{"compound": "ligand-transfer intermediate in the gas-phase reaction ReF6 + BH3 → ReHF5 + BH2F", "system": "doublet, before the old bond breaks but after the new one forms", "method": "PBE0-D3(BJ)//ωB97X-D3(BJ)", "remark": "not checked against measurements; strong spin-orbit coupling is left out", "enthalpy at 298 K relative to the separated reactants [kJ/mol]": -60.6}
{"compound": "gas-phase dissociative electron attachment e⁻ + Ru(MeCp)(NH2) → Ru(NH2)⁻ + MeCp", "method": "CCSD(T)//ωB97X-D3(BJ)", "remark": "not checked against measurements; some of this molecule's thresholds have a large triples correction; a ground state's spin is unsure", "thermochemical threshold energy at 0 K [eV]": 4.01}
{"compound": "surface reaction ScBr3(ads) → ScBr2(ads) + Br(ads) on Al/Sc-terminated Al3Sc(111) with 10.3 Sc adatoms per nm²", "system": "1.16 nm² surface supercell", "method": "harmonic transition-state theory on optB88-vdW//rev-vdW-DF2", "remark": "the same calculation in rev-vdW-DF2 missed its lab check on clean surfaces' barriers; may be too fast, as any rise to the separated fragments isn't counted", "log10 of the reaction probability per collision from the gas (300 °C)": 0.0}
{"compound": "alpha-Al2O3", "space_group": "R-3c", "system": "Mg on Al's site next to interstitial Cu, charge -1, spin 1/2, about C3 symmetry", "method": "HSE06", "remark": "this charge is never the stable one", "net spin on all the Al atoms [electrons]": 0.32, "net spin on all the Cu atoms [electrons]": 0.22, "net spin on all the Mg atoms [electrons]": 0.00, "net spin on all the O atoms [electrons]": 0.45}
{"compound": "ferroelectric lithium niobate", "space_group": "#161", "system": "Rh-on-Li substitution", "method": "HSE06", "remark": "less sure for a partly filled d or f shell; the host's gap is unsure", "transition level above valence band (+4/+3) [eV]": 1.19, "transition level below conduction band (+4/+3) [eV]": 3.94, "transition level above valence band (+3/+2) [eV]": 1.59, "transition level below conduction band (+3/+2) [eV]": 3.54, "transition level above valence band (0/-2) [eV]": 4.49, "transition level below conduction band (0/-2) [eV]": 0.64}
{"compound": "cadmium selenide", "space_group": "#186", "system": "wurtzite-type, stretched along [10-10] with transverse and shear stresses relaxed to zero", "method": "r2SCAN", "true tensile stress (at 15% tensile strain) [GPa]": 6.60, "true tensile stress (at 17.5% tensile strain) [GPa]": 7.32, "true tensile stress (at 19.3% tensile strain) [GPa]": 7.52, "true tensile stress (at 20% tensile strain) [GPa]": 7.51, "true tensile stress (at 20.6% tensile strain) [GPa]": 7.44, "true tensile stress (at 21.2% tensile strain) [GPa]": 7.08}
{"compound": "wurtzite AlN", "space_group": "P63mc", "system": "B on Al's site next to Zr on Al's site, charge -1, spin 1, about Cs symmetry, nucleus: N with 3 Al at 1.83 to 1.85 Å and 1 Zr at 2.40 Å, 2.4 Å from the atom with the most spin", "method": "PBEsol on HSE06 geometries", "remark": "sensitive to the k-mesh", "isotropic ¹⁴N hyperfine coupling a [MHz]": 3.24, "axial ¹⁴N hyperfine coupling b (A∥ = a + 2b) [MHz]": -0.71, "quadrupole coupling eQVzz/h of ¹⁴N [MHz]": 0.21, "net spin on the atom (in its Voronoi cell) [electrons]": 0.098}
{"compound": "NH2/NH-terminated β-Si3N4(0001) (6.0 and 6.0 nm⁻², respectively)", "system": "reaction N-Zr(C5H5)(NH2)(NMe2)* + NH3 → N-Zr(C5H5)(NH2)2* + HNMe2 (co-reactant's ligand exchange; following N-H* + ZrCp(NMe2)3 → N-Zr(C5H5)(NMe2)2* + HNMe2 and then N-Zr(C5H5)(NMe2)2* + NH3 → N-Zr(C5H5)(NH2)(NMe2)* + HNMe2; the grafted Zr is bonded to one NH of the surface), 1.50 nm² surface cell", "method": "r2SCAN+rVV10", "H-N distance at the transition state (a bond that the reaction forms) [Å]": 1.27, "Zr-N distance at the transition state (a bond that the reaction forms) [Å]": 2.37, "N-H distance at the transition state (a bond that the reaction breaks) [Å]": 1.33, "Zr-N distance at the transition state (a bond that the reaction breaks) [Å]": 2.28, "lower bound on the transition state's imaginary frequency [cm-1]": 1190}
{"compound": "freestanding (111)-oriented monoclinic ZrO2 (P21/c) thin film with a thickness of 6 cation layers", "system": "unpassivated slab, 1 Ge in place of Zr per 49 Å² in-plane cell, dopants in the innermost layers", "method": "LDA on r2SCAN+rVV10 geometries", "remark": "not checked against measurements", "solution energy (taking up rutile GeO2 and giving off monoclinic ZrO2) [eV per Ge]": 1.142, "magnitude of the change on doping in the vacuum-level step [eV]": 0.19}
{"compound": "monoclinic gallium oxide", "system": "Ca-on-Ga substitution, charge 0, spin 1/2, on the Ga site with 6 O at a mean 2.00 Å, about C1 symmetry, nucleus: Ga with 4 O at 1.81 to 1.91 Å, 1.91 Å from the atom with the most spin", "method": "r2SCAN on HSE06 geometries", "quadrupole coupling eQVzz/h of ⁶⁹Ga [MHz]": 32.6, "net spin on the atom (in its Voronoi cell) [electrons]": -0.006}
{"compound": "ordered Mg0.75Cd0.25Te", "space_group": "#215", "system": "Au-on-Mg substitution, ordered alloy, chemical potentials referenced to the elemental phases", "method": "HSE06", "remark": "not checked against measurements", "formation energy with Fermi level in mid gap [eV]": 2.39, "most stable charge with Fermi level in mid gap [e]": -1, "formation energy with Fermi level at valence band top (charge +1) [eV]": 2.70, "formation energy with Fermi level at valence band top (charge 0) [eV]": 2.94, "formation energy with Fermi level at valence band top (charge -1) [eV]": 3.76}
{"compound": "gaseous MoCl5(NCO)", "system": "name: pentachloro(isocyanato)molybdenum", "method": "binary-encounter-Bethe (BEB) theory on Hartree-Fock orbitals with an ωB97M-V threshold", "remark": "not checked against measurements", "total electron-impact ionization cross section at 12 eV [Å²]": 0.128, "total electron-impact ionization cross section at 15 eV [Å²]": 1.91}